1. ZnRhSr2 (11-20) surface in R3m, No. 160, 8.6 Å film: r2SCAN electron work function 2.68 eV